First-principles data

r2SCAN meta-GGA run on Sc2MgFe (I4/mmm) finished: ρ = 3.56 g/cm³, E_compound − E_competing phases = 180 meV per atom, atomisation energy per atom = 3.51 eV atom⁻¹, Fermi-level density of states = 0.70 per eV per atom
r2SCAN meta-GGA run on Mn3P (I4/mmm) finished: ρ = 6.85 g/cm³, E_compound − E_competing phases = 164 meV per atom, atomisation energy per atom = 3.52 eV atom⁻¹, Fermi-level density of states = 0.50 per eV per atom; vs expt.: Mn3P (I-4): density = 6.7 g/cm³
r2SCAN+rVV10 run on ZnRh2SiS6 (C2/m) finished: ρ = 4.59 g/cm³, atomisation energy per atom = 4.33 eV atom⁻¹
r2SCAN+rVV10 run on CdPb2As2 (R-3m) finished: ρ = 8.38 g/cm³, E_compound − E_competing phases = 5 meV per atom, atomisation energy per atom = 2.86 eV atom⁻¹, Fermi-level density of states = 0.07 per eV per atom
r2SCAN+rVV10 run on WTe (P6_3/m), without spin polarization finished: ρ = 9.48 g/cm³, atomisation energy per atom = 5.48 eV atom⁻¹, Fermi-level density of states = 0.547 per eV per atom
r2SCAN meta-GGA run on CaGe2Bi2 (P2_1/m) finished: ρ = 6.93 g/cm³, E_compound − E_competing phases = 126 meV per atom, atomisation energy per atom = 3.13 eV atom⁻¹, Fermi-level density of states = 0.08 per eV per atom
r2SCAN meta-GGA run on Pb2Fe2O5 (Pbcn) finished: ρ = 5.91 g/cm³, E_compound − E_competing phases = 90 meV per atom, atomisation energy per atom = 4.64 eV atom⁻¹; vs expt.: Pb2Fe2O5 (tetragonal): density = 8180 kg/m³
r2SCAN meta-GGA run on CoVMoN4 (P4122) finished: ρ = 6.31 g/cm³, atomisation energy per atom = 5.27 eV atom⁻¹
r2SCAN+rVV10 run on rock-salt InSb (Fm-3m) finished: ρ = 7.08 g/cm³, atomisation energy per atom = 2.78 eV atom⁻¹, Fermi-level density of states = 0.591 per eV per atom; vs expt.: InSb (cubic -43m, F-43m): density = 5770 kg/m³; InSb (zincblende, F-43m): cohesive energy = 128 kcal/mol
r2SCAN meta-GGA run on CaTiRhAgBi3 (Pmm2) finished: ρ = 8.89 g/cm³, E_compound − E_competing phases = 135 meV per atom, atomisation energy per atom = 3.54 eV atom⁻¹, Fermi-level density of states = 0.38 per eV per atom
r2SCAN meta-GGA run on TiV5Ga2 (P4_2/mcm) finished: ρ = 6.39 g/cm³, atomisation energy per atom = 4.48 eV atom⁻¹, Fermi-level density of states = 0.844 per eV per atom
r2SCAN meta-GGA run on Ba2V2Se5 (C2/m) finished: ρ = 4.90 g/cm³, E_compound − E_competing phases = 131 meV per atom, atomisation energy per atom = 4.38 eV atom⁻¹
r2SCAN+U+rVV10 run on Sn3VO5 (P21/c) finished: ρ = 5.83 g/cm³, E_compound − E_competing phases = 40 meV per atom
r2SCAN+rVV10 run on Mg2VSe4F (P2_1/m) finished: ρ = 4.63 g/cm³, E_compound − E_competing phases = 121 meV per atom, atomisation energy per atom = 4.02 eV atom⁻¹, Fermi-level density of states = 0.04 per eV per atom
r2SCAN meta-GGA run on Ir2Si3 (Pbcn) finished: ρ = 9.91 g/cm³, E_compound − E_competing phases = 249 meV per atom, atomisation energy per atom = 6.09 eV atom⁻¹, Fermi-level density of states = 0.13 per eV per atom
r2SCAN+rVV10 run on BiGeRuO7 (P-1) finished: ρ = 5.85 g/cm³, E_compound − E_competing phases = 88 meV per atom, atomisation energy per atom = 4.56 eV atom⁻¹, Fermi-level density of states = 0.10 per eV per atom
r2SCAN meta-GGA run on CsMnSe2 (I-42d) finished: ρ = 4.38 g/cm³, atomisation energy per atom = 3.27 eV atom⁻¹, Fermi-level density of states = 0.429 per eV per atom
r2SCAN+rVV10 run on BeNiHfS4 (R-3m) finished: ρ = 4.78 g/cm³, E_compound − E_competing phases = 80 meV per atom, atomisation energy per atom = 5.16 eV atom⁻¹, Fermi-level density of states = 0.22 per eV per atom
r2SCAN+rVV10 run on GeIrF8 (C2/c) finished: ρ = 5.75 g/cm³, E_compound − E_competing phases = 9 meV per atom, atomisation energy per atom = 3.95 eV atom⁻¹
r2SCAN+U run on BaNi2SiO6 (P-6c2) finished: ρ = 5.03 g/cm³, E_compound − E_competing phases = 87 meV per atom
r2SCAN+U run on Cr3O5 (C2/c) finished: ρ = 4.96 g/cm³, E_compound − E_competing phases = 11 meV per atom, Fermi-level density of states = 0.14 per eV per atom
r2SCAN meta-GGA run on La8MgCo6 (R-3) finished: ρ = 6.28 g/cm³, atomisation energy per atom = 4.06 eV atom⁻¹, Fermi-level density of states = 0.67 per eV per atom
r2SCAN meta-GGA run on MgMnSn (F-43m) finished: ρ = 4.55 g/cm³, E_compound − E_competing phases = 102 meV per atom, atomisation energy per atom = 2.80 eV atom⁻¹
r2SCAN+U run on NiGeRuO5 (Pnma) finished: ρ = 5.53 g/cm³, E_compound − E_competing phases = 144 meV per atom
r2SCAN+rVV10 run on Sn3Sb4 (P-43m) finished: ρ = 5.84 g/cm³, E_compound − E_competing phases = 49 meV per atom, atomisation energy per atom = 3.05 eV atom⁻¹
r2SCAN meta-GGA run on NiPd (P4/mmm) finished: ρ = 10.69 g/cm³, E_compound − E_competing phases = 43 meV per atom, atomisation energy per atom = 4.35 eV atom⁻¹, Fermi-level density of states = 1.22 per eV per atom
r2SCAN meta-GGA run on La2ZrO5 (R3m) finished: ρ = 6.21 g/cm³, E_compound − E_competing phases = 44 meV per atom, atomisation energy per atom = 7.19 eV atom⁻¹
r2SCAN meta-GGA run on Cr2Cu5Ga3 (P21/m) finished: ρ = 8.07 g/cm³, E_compound − E_competing phases = 20 meV per atom, atomisation energy per atom = 3.58 eV atom⁻¹
r2SCAN+U run on FeF3 (P6_3/mmc) finished: ρ = 3.25 g/cm³, E_compound − E_competing phases = 152 meV per atom; vs expt.: FeF3 (R-3c): density = 3.52 g/cm³ (293 K)
r2SCAN meta-GGA run on La (P4_2/mnm), without spin polarization finished: ρ = 6.09 g/cm³, atomisation energy per atom = 3.91 eV atom⁻¹, Fermi-level density of states = 1.305 per eV per atom; vs expt.: La (P63/mmc): cohesive energy = 103 kcal/mol, or 4.467 eV per atom; La (α, hexagonal, P63/mmc): density = 6.19 g/cm³ (293 K)
r2SCAN+rVV10 run on Bi2ZrO5 (P4_2/n) finished: ρ = 7.85 g/cm³, E_compound − E_competing phases = 46 meV per atom, atomisation energy per atom = 5.39 eV atom⁻¹
r2SCAN+rVV10 run on GeB2Se5 (Pbcn) finished: ρ = 3.96 g/cm³, E_compound − E_competing phases = 44 meV per atom, atomisation energy per atom = 3.96 eV atom⁻¹